{"compound": "bare Ru(0001)", "system": "reaction [C6H17N2Si]* + Ru(cymene)(chd) → [C6H17N2Si]Ru(cymene)* + chd (Ru(cymene)(chd) = (1,3-cyclohexadiene)(p-cymene)ruthenium) at a full inhibitor layer of bis(dimethylamino)dimethylsilane (bound by SiMe2(NMe2)2 → SiC6H17N2* + ½ H2; 1.9 per nm²), 1.57 nm² cell", "method": "rev-vdW-DF2//r2SCAN+rVV10", "remark": "not checked against measurements", "reaction energy from the separated reactants to the separated products [eV]": 2.65}
{"compound": "bare Mo(110)", "system": "reaction Ru(tmm)(CO)3 → Ru(tmm)(CO)3* (between the inhibitors; Ru(tmm)(CO)3 = tricarbonyl(trimethylenemethane)ruthenium) at a full inhibitor layer of ethanol (bound by EtOH → C2H5O* + ½ H2; 5.9 per nm²), 1.54 nm² cell", "method": "optB88-vdW//r2SCAN+rVV10", "remark": "not checked against measurements; the inhibitors move aside, over an unknown barrier", "final-state energy with products adsorbed, relative to reactants at infinite separation [eV]": -2.08}